Simulation summary

With r2SCAN+rVV10, we obtain for Al₄Ba₇Sb₉ (Pmmn, no. 59) a shear modulus of 17 GPa and a Young's modulus E of 45 GPa. Calculations on Ag2NiMnO4 (P2/c) with r2SCAN+U yield a shear modulus of 43 GPa and a Young's modulus E of 118 GPa. With r2SCAN, we obtain for PtZnNd₂O₆ (P2₁/c, no. 14) a shear modulus of 58 GPa and a Young's modulus E of 156 GPa. Calculations on BiHgP (P3m1, no. 156) with r2SCAN+rVV10 yield a shear modulus of 15 GPa and a Young's modulus E of 39 GPa. With r2SCAN+rVV10, we obtain for double perovskite NbAlCa₂O₆ a shear modulus of 112 GPa and a Young's modulus E of 282 GPa. Calculations on Hf₆GaN₃ (P2₁/m, no. 11) with r2SCAN yield a shear modulus of 98 GPa and a Young's modulus E of 247 GPa. Calculations on CaLaAlO4 (Cmcm) with r2SCAN yield a shear modulus of 97 GPa and a Young's modulus E of 244 GPa. With r2SCAN+U, we obtain for Li2FeScO4 (I-4m2) a shear modulus of 88 GPa and a Young's modulus E of 216 GPa. Calculations on PtCo₁₆Si₁₅ (Fm3̄m, no. 225) with r2SCAN yield a shear modulus of 49 GPa and a Young's modulus E of 138 GPa. Calculations on Zr₂CN (R3̄m, no. 166) with r2SCAN yield a shear modulus of 180 GPa and a Young's modulus E of 436 GPa. Calculations on In₂Ti₂N (R3̄m, no. 166) with r2SCAN yield a shear modulus of 42 GPa and a Young's modulus E of 112 GPa. Calculations on PtNi₇ (Fm3̄m, no. 225) with r2SCAN yield a shear modulus of 98 GPa and a Young's modulus E of 255 GPa. With r2SCAN, we obtain for HfTi3C4 (R-3m) a shear modulus of 189 GPa and a Young's modulus E of 455 GPa. Calculations on anti-bixbyite trizinc dinitride with r2SCAN yield a shear modulus of 66 GPa and a Young's modulus E of 172 GPa. With r2SCAN, we obtain for Cu₂PrSrGe₂ (P3̄m1, no. 164) a shear modulus of 41 GPa and a Young's modulus E of 104 GPa. With r2SCAN, we obtain for Zn₇ReO₁₆ (P1, no. 1) a shear modulus of 22 GPa and a Young's modulus E of 57 GPa. Calculations on Ag₅Pd₆Sb (Immm, no. 71) with r2SCAN yield a shear modulus of 37 GPa and a Young's modulus E of 100 GPa. With r2SCAN, we obtain for Ti₅HfN₆ (C2/m, no. 12) a shear modulus of 188 GPa and a Young's modulus E of 462 GPa. Calculations on strontium dialuminate (C2/c, no. 15) with r2SCAN yield a shear modulus of 53 GPa and a Young's modulus E of 137 GPa. With r2SCAN+rVV10, we obtain for Bi₄As₂Se₃ (P3̄m1, no. 164) a shear modulus of 28 GPa and a Young's modulus E of 69 GPa. Calculations on Zr4Co2In5 (P2/m) with r2SCAN yield a shear modulus of 61 GPa and a Young's modulus E of 151 GPa. Calculations on CrP₂O₇ (P2₁, no. 4) with r2SCAN+U yield a shear modulus of 46 GPa and a Young's modulus E of 112 GPa. Calculations on ordered TiGe₀.₅Si₀.₅ (P2₁/m, no. 11) with r2SCAN yield a shear modulus of 91 GPa and a Young's modulus E of 227 GPa. With r2SCAN+rVV10, we obtain for HfBa₇N₆ (Pbcn, no. 60) a shear modulus of 21 GPa and a Young's modulus E of 56 GPa. Calculations on Sc6Se2S (P21/c) with r2SCAN+rVV10 yield a shear modulus of 43 GPa and a Young's modulus E of 109 GPa. With r2SCAN, we obtain for Pd₅TmSi (P4/mmm, no. 123) a shear modulus of 64 GPa and a Young's modulus E of 170 GPa. Calculations on Sc₃Se (Pnma, no. 62) with r2SCAN yield a shear modulus of 43 GPa and a Young's modulus E of 106 GPa. With r2SCAN+rVV10, we obtain for TiMgN₂ (R3̄m, no. 166) a shear modulus of 174 GPa and a Young's modulus E of 413 GPa. Calculations on Zr₅Ge₂ (C2/c, no. 15) with r2SCAN yield a shear modulus of 46 GPa and a Young's modulus E of 122 GPa. With PBEsol, we obtain for Zn₄Ti (Imma, no. 74) a shear modulus of 49 GPa and a Young's modulus E of 128 GPa. Calculations on AuTl2Sn3 (Cm) with r2SCAN yield a shear modulus of 10 GPa and a Young's modulus E of 28 GPa. With r2SCAN, we obtain for NbSi₂₃O₄₈ (P1, no. 1) a shear modulus of 38 GPa and a Young's modulus E of 85 GPa.